At the r2SCAN+rVV10 level, an antiparallel bilayer of HfS2 on H-MoTe2 with its upper layer shifted 5/12 of the cell's long diagonal from AbA AcB stacking (sites lettered from the bottom, anions in capitals, strained to a common lattice, AbA BaC is at 1/3) (remark: not checked against measurements; rough, as the gap is nearly or fully closed) shows an energy relative to AbA BaC stacking of 6.15 meV per unit cell, an interlayer spacing between the facing atomic planes of 3.394 Å and an electrostatic potential step (vacuum above minus below) of -115.8 mV. According to r2SCAN+rVV10, an antiparallel bilayer of SnS2 on H-MoTe2 midway between AbA BaC and AbA CbA stacking (anion positions in capital letters, lowest plane first, strained to remove the lattice mismatch) (remark: not checked against measurements) has an energy relative to AbA BaC stacking of 22.89 meV per unit cell, an interlayer spacing between the facing atomic planes of 3.423 Å and an electrostatic potential step (vacuum above minus below) of -80.5 mV. At the rev-vdW-DF2 level, a bilayer of PtSSe (S-Pt-Se from the bottom) on H-MoTe2 in AbA CbA stacking (anion positions in capital letters, lowest plane first, strained to remove the lattice mismatch) (remark: not checked against measurements; sensitive to the choice of valence shells) shows an energy relative to AbA BaC stacking of -0.63 meV per unit cell and an interlayer spacing between the facing atomic planes of 2.966 Å. According to optB86b-vdW, an antiparallel bilayer of MgCl2 on H-MoTe2 in AbA AcB stacking (sites lettered from the bottom, anions in capitals, strained to a common lattice) (remark: not checked against measurements; sensitive to the choice of valence shells) has an energy relative to AbA BaC stacking of 50.50 meV per unit cell and an interlayer spacing between the facing atomic planes of 3.913 Å. At the DFT-LDA level, an antiparallel bilayer of PtS2 on H-MoTe2 in AbA CbA stacking (anion positions in capital letters, lowest plane first, strained to remove the lattice mismatch) (remark: not checked against measurements) shows an energy relative to AbA BaC stacking of 11.94 meV per unit cell, an interlayer spacing between the facing atomic planes of 2.890 Å, an electrostatic potential step (vacuum above minus below) of -451.2 mV, an interlayer shear mode of rigid layers of 21.9 cm-1 and an interlayer breathing mode of rigid layers of 23.7 cm-1. At the r2SCAN+rVV10 level, an antiparallel bilayer of CdI2-type ZnCl2 on H-MoTe2 in AbA AcB stacking (anion positions in capital letters, lowest plane first, strained to remove the lattice mismatch) (remark: not checked against measurements) shows an energy relative to AbA BaC stacking of 55.50 meV per unit cell, an interlayer spacing between the facing atomic planes of 3.971 Å and an electrostatic potential step (vacuum above minus below) of 71.2 mV. According to r2SCAN+rVV10, an antiparallel bilayer of ZrS2 on H-MoTe2 in AbA CbA stacking (anion positions in capital letters, lowest plane first, strained to remove the lattice mismatch) (remark: not checked against measurements; rough, as the gap is nearly or fully closed) has an energy relative to AbA BaC stacking of -13.93 meV per unit cell, an interlayer spacing between the facing atomic planes of 3.225 Å, an electrostatic potential step (vacuum above minus below) of -290.7 mV, an interlayer shear mode of rigid layers of 17.9 cm-1, an interlayer breathing mode of rigid layers of 32.4 cm-1 and an electron transfer from the lower layer to the upper of 8.29 ×10¹² cm⁻².